Calculated properties

compound & space group & system & method & remark & classical hole-capture energy barrier from the crossing of the configuration-coordinate curves, initial charge +1 [eV] & Marcus hole-capture barrier, q = +1 [eV] \\
\hline
monoclinic HfO2 & P21/c & interstitial N, net spin 1 μB at charge +2 and 0 μB at charge +1 & HISS & the host also self-traps holes; such barriers missed their lab check, and real ones can be far lower & 0.08 & 0.04 \\